DFT results

Task: estimate the GGA-PBEsol result for CsScSeTe in #69 (in the CsAlSeTe lattice).
Answer: reciprocal of the direction-averaged inverse hole effective mass 1.490 m_0

Q: What does HSE give for 4H-silicon carbide (P63mc configuration 1 prior to optimization)?
A: The calculated band gap is 3.17 eV.
Experimentally, SiC (P63mc) has a band gap of 3.26 eV (4H, indirect).

Q: What does SCAN give for HfZrTi₂Te₈ in #10 (remark: doubtful)?
A: The density of states within about 0.4 eV of the Fermi energy is 0.323 states/eV per atom.

Task: estimate the GGA-PBE result for ScRh₆C₂Se₂ in #6 (+1% isotropic strain within the (010) plane).
Answer: density of states within about 0.4 eV of the Fermi energy 0.603 states/eV per atom